{"compound": "ordered Cd₀.₂₅Hg₀.₇₅Te", "space_group": "Amm2", "method": "DFT-PBEsol", "minimum optical phonon frequency ω_min at the Γ point (imaginary modes negative) [cm-1]": 19.03}
{"compound": "PtTiCu2", "space_group": "Cmmm", "method": "PET-OMat-S (machine-learned potential)", "minimum optical phonon frequency ω_min at the Γ point (imaginary modes negative) [cm-1]": 84.89}
{"compound": "HgNa₂SiSSe₃", "space_group": "Cm", "method": "DFT-r2SCAN", "minimum optical phonon frequency ω_min at the Γ point (imaginary modes negative) [cm-1]": 46.08}
{"compound": "ordered Cd₀.₇₅Hg₀.₂₅S₀.₅Se₀.₅", "space_group": "R3m", "system": "strained +1.12% in shear between [0001] and [112̄0]", "method": "Stillinger-Weber (force field)", "minimum optical phonon frequency ω_min at the Γ point (imaginary modes negative) [cm-1]": 44.09}
{"compound": "NiPt₅Si₃", "space_group": "Amm2", "method": "DFT-PBEsol", "minimum optical phonon frequency ω_min at the Γ point (imaginary modes negative) [cm-1]": 56.26, "λ": 0.291, "electronic mean free path ℓ at 300 K [nm]": 9.698}
{"compound": "sphalerite ZnSe", "system": "uniaxial strain ε = +2.25% along [110]", "measured": "unstrained ZnSe (F-43m): refractive index = 2.4 (infrared); unstrained ZnSe (zincblende, F-43m): electronic permittivity = 6.2 (300 K)", "method": "LDA+U", "minimum optical phonon frequency ω_min at the Γ point (imaginary modes negative) [cm-1]": 214.8, "mean electronic dielectric constant ε∞": 6.999, "mean long-wavelength refractive index": 2.646}
{"compound": "Heusler GaMnCo₂", "space_group": "Fm3̄m", "system": "uniaxially strained by +1.6% along [110], zero transverse strain", "method": "DFT-PBEsol", "minimum optical phonon frequency ω_min at the Γ point (imaginary modes negative) [cm-1]": 220.0}
{"compound": "Pt₄SnS₃Se₇", "space_group": "P3m1", "method": "GFN1-xTB (tight binding)", "minimum optical phonon frequency ω_min at the Γ point (imaginary modes negative) [cm-1]": -174.9}
{"compound": "ThRb₂Cl₄IBr", "space_group": "Cm", "system": "in the unit cell of Cs₂ThCl₄IBr", "method": "DFT-r2SCAN", "minimum optical phonon frequency ω_min at the Γ point (imaginary modes negative) [cm-1]": 16.90}
{"compound": "ordered PbCdS₀.₅Se₁.₅", "space_group": "Pm", "method": "DFT-PBEsol", "minimum optical phonon frequency ω_min at the Γ point (imaginary modes negative) [cm-1]": 35.97}
{"compound": "Pt5IrGe2Si", "space_group": "Amm2", "method": "SevenNet-0 (machine-learned potential)", "remark": "doubtful: it relaxed to a cell whose proportions differ from the given one's by over 8%", "minimum optical phonon frequency ω_min at the Γ point (imaginary modes negative) [cm-1]": 44.61}
{"compound": "pyrite-type SiO2", "space_group": "Pa-3", "system": "at 6 GPa", "measured": "SiO2 (amorphous) at ambient pressure: electronic permittivity = 2.13 (293 K, square of refractive index), refractive index = 1.46 (glass); SiO2 (quartz, P3121) at ambient pressure: size of the birefringence = 0.009 (approximate value)", "method": "r²SCAN+D4", "minimum optical phonon frequency ω_min at the Γ point (imaginary modes negative) [cm-1]": 351.4, "mean electronic dielectric constant ε∞": 3.691, "mean long-wavelength refractive index": 1.921, "birefringence Δn (ne − no)": 0.000}
{"compound": "Hg₂Cd₅S₆Se", "space_group": "Imm2", "system": "uniaxial strain ε = +1% along [100]", "method": "DFT-r2SCAN", "minimum optical phonon frequency ω_min at the Γ point (imaginary modes negative) [cm-1]": 17.84}
{"compound": "NiPtLa₂B₂N₂", "space_group": "P4̄m2", "method": "SevenNet-0 (machine-learned potential)", "minimum optical phonon frequency ω_min at the Γ point (imaginary modes negative) [cm-1]": 76.82}
{"compound": "LaCsTe₂", "space_group": "R3̄m", "method": "DFT-PBEsol", "minimum optical phonon frequency ω_min at the Γ point (imaginary modes negative) [cm-1]": 51.63, "mean electronic dielectric constant ε∞": 6.343, "lattice thermal conductivity (κxx + κyy + κzz)/3 at 300 K [W/mK]": 1.660, "lattice thermal conductivity κ⊥ (normal to c) at 300 K [W/mK]": 1.810, "c-axis phonon thermal conductivity κph at T = 300 K [W/mK]": 1.360, "average lattice thermal conductivity of the isotopically pure crystal at 300 K [W/mK]": 1.664}
{"compound": "ordered ZnSn₀.₅Ge₀.₅N₂", "space_group": "I4̄", "system": "uniaxial strain ε = -1% along [001]", "method": "DFT-PBEsol", "minimum optical phonon frequency ω_min at the Γ point (imaginary modes negative) [cm-1]": 150.9, "lattice thermal conductivity (κxx + κyy + κzz)/3 at 300 K [W/mK]": 44.41, "lattice thermal conductivity κ⊥ (normal to c) at 300 K [W/mK]": 43.35, "c-axis phonon thermal conductivity κph at T = 300 K [W/mK]": 46.53, "average lattice thermal conductivity of the isotopically pure crystal at 300 K [W/mK]": 48.30}
{"compound": "NbTaHfC₃", "space_group": "Imm2", "system": "uniaxially strained by -1.5% along [100], zero transverse strain", "method": "SevenNet-0 (machine-learned potential)", "minimum optical phonon frequency ω_min at the Γ point (imaginary modes negative) [cm-1]": 89.10}
{"compound": "GaRhRuTa", "space_group": "F4̄3m", "system": "in the unit cell of ZrRuRhGa", "method": "HISS", "minimum optical phonon frequency ω_min at the Γ point (imaginary modes negative) [cm-1]": 121.4}
{"compound": "ordered Zn₀.₂Cd₀.₈S₀.₂Se₀.₈", "space_group": "Imm2", "system": "strained +4.5% in shear between [100] and [010]", "method": "DFT-HSE06", "minimum optical phonon frequency ω_min at the Γ point (imaginary modes negative) [cm-1]": 36.65}
{"compound": "GaIn₂F₅", "space_group": "I4mm", "system": "uniaxial strain ε = +1% along [110]", "method": "rVV10", "minimum optical phonon frequency ω_min at the Γ point (imaginary modes negative) [cm-1]": 35.25}
{"compound": "Ba2Mn2FeCoP4", "space_group": "C222", "system": "at 6 GPa", "method": "DFT-r2SCAN", "minimum optical phonon frequency ω_min at the Γ point (imaginary modes negative) [cm-1]": 103.7}
{"compound": "LaClBrI", "space_group": "R3m", "method": "r²SCAN+D3(BJ)", "minimum optical phonon frequency ω_min at the Γ point (imaginary modes negative) [cm-1]": 66.54}
{"compound": "Nb₂Mg₂O₇", "space_group": "C2/m", "method": "PET-OMAD-S (machine-learned potential)", "minimum optical phonon frequency ω_min at the Γ point (imaginary modes negative) [cm-1]": 11.06}
{"compound": "B₅N₃PAs", "space_group": "Imm2", "system": "(100)-plane biaxial strain: +4.5%", "method": "DFT-PBEsol", "minimum optical phonon frequency ω_min at the Γ point (imaginary modes negative) [cm-1]": 115.0}
{"compound": "CdSnZn2Te4", "space_group": "I-4", "system": "+1.5% uniaxial strain along [001]", "method": "PET-OMat-S (machine-learned potential)", "minimum optical phonon frequency ω_min at the Γ point (imaginary modes negative) [cm-1]": 46.49}
{"compound": "ZnPtC₄N₄", "space_group": "P4₂/mcm", "method": "DFT-r2SCAN", "minimum optical phonon frequency ω_min at the Γ point (imaginary modes negative) [cm-1]": 37.00}
{"compound": "TaGaO₄", "space_group": "I4₁md", "method": "DFT-r2SCAN", "minimum optical phonon frequency ω_min at the Γ point (imaginary modes negative) [cm-1]": 85.02, "lattice thermal conductivity (κxx + κyy + κzz)/3 at 300 K [W/mK]": 7.719, "lattice thermal conductivity κ⊥ (normal to c) at 300 K [W/mK]": 7.700, "c-axis phonon thermal conductivity κph at T = 300 K [W/mK]": 7.757, "average lattice thermal conductivity of the isotopically pure crystal at 300 K [W/mK]": 7.731}
{"compound": "ordered InAs₀.₂₅P₀.₇₅", "space_group": "Pm3̄m", "method": "DFT-r2SCAN", "minimum optical phonon frequency ω_min at the Γ point (imaginary modes negative) [cm-1]": 47.16}
{"compound": "Mn₃Ir₃CrV", "space_group": "P6̄m2", "method": "DFT-r2SCAN", "remark": "doubtful: a missing or small moment may come from starting with too little spin, or none", "minimum optical phonon frequency ω_min at the Γ point (imaginary modes negative) [cm-1]": -65.05}
{"compound": "Sc₃N₂", "space_group": "P3̄m1", "system": "+1.5% (0001) biaxial strain, out-of-plane dimension fixed", "method": "DFT-r2SCAN", "minimum optical phonon frequency ω_min at the Γ point (imaginary modes negative) [cm-1]": 147.5}
{"compound": "FeCu2Ga4", "space_group": "I4/mmm", "system": "-2% biaxial strain in the (100) plane", "method": "DFT-r2SCAN", "minimum optical phonon frequency ω_min at the Γ point (imaginary modes negative) [cm-1]": 63.72}
{"compound": "FeNaO₆Cl", "space_group": "P312", "method": "DFT-HSE06", "minimum optical phonon frequency ω_min at the Γ point (imaginary modes negative) [cm-1]": 147.0}